Calculated properties

With DFT-PBEsol, we obtain for the (010) face of O3Pb2 (space group Cmcm) (22.2 Å slab) a γ_surf of 0.33 J/m^2.
With PET-OMat-S (machine-learned potential), we obtain for the (11-20) face of CPTiW (space group R3m) (6.3 Å slab) a γ_surf of 1.90 J/m^2.